r2SCAN+rVV10 gives acetylacetone (enol) adsorbed on bare α-quartz SiO2(0001), closed by siloxane bridges (associative (non-dissociative) adsorption at 0.70 nm⁻²) a shortest non-bonded adsorbate O to surface Si distance of 3.21 Å.